Crystal & Symmetry & Case & experiment & Functional & Remark & Result \\
\hline
tetragonal ordered Sn0.25Si0.25Ge0.5 & P-4m2, no. 115 & - & - & LDA & - & bulk modulus 69 GPa \\
YLuAsBi & R3m & - & - & PBEsol & doubtful: it includes the strain energy of another functional's geometry & formation energy -1.1 eV/atom \\
silver subfluoride (Ag2F) & P-3m1 & (11-20) surface, 7.4 Å film & - & r2SCAN & - & work function 4.2 eV \\
B3P2N & Cmc21 & - & - & PET-OMat-S (machine-learned potential) & - & shear modulus (Hill average) 187.8 GPa; Young's modulus (Hill average) 428.3 GPa; highest zone-centre vibration of the computed cell 929.4 cm⁻¹; energy of mixing from BN and BP in the P63mc structure 265.7 meV/atom; Poisson's ratio (Hill average) 0.140; Vickers hardness (empirical estimate) 28.36 GPa \\
gamma-SiGe2N4 & - & - & - & MACE-MPA-0 (machine-learned potential) & - & energy of mixing from Ge3N4 and Si3N4 in the Fd-3m structure 64.89 meV/atom \\
trigonal Ga3P2As & P3m1, no. 156 & - & - & PBE & - & volume 22 Å³/atom \\
AlGa2B3N6 & Cm & (010) surface, 4.3 Å film & - & PBEsol & - & ionization energy 5.0 eV \\
cuprite (Cu2O) & - & (111) slab, 9.7 Å thick layer & Cu2O (cuprite, Pn-3m): electron affinity = 3.1 eV (300 K, approximate value) & r2SCAN & - & electron affinity 4.1 eV \\
rhombohedral Sb2Se2Te & R3m, no. 160 & 2D sheet, number of layers: 1 & - & LDA & doubtful & ionization energy 5.2 eV \\
rhombohedral TaLi2PO6 & R3, no. 146 & - & - & PBEsol & - & lattice constant a 4.918 Å; lattice constant c 12.71 Å \\
monoclinic InTe & C2/m, no. 12 & - & InTe (I4/mcm): density = 6.29 g/cm³ (298 K) & PBEsol & - & lattice constant a 12.24 Å; lattice constant b 4.437 Å; lattice constant c 4.768 Å; density 6.609 g/cm³; mean distance to the nearest neighbour 2.862 Å; β of the conventional cell 109.8 ° \\
NaCl-type BaO & - & (110) slab, 11.9 Å thick layer & - & PBE & - & mean distance to the nearest neighbour 2.568 Å; distance between the film's outermost nuclei 9.912 Å; shortest distance between two atoms 2.532 Å \\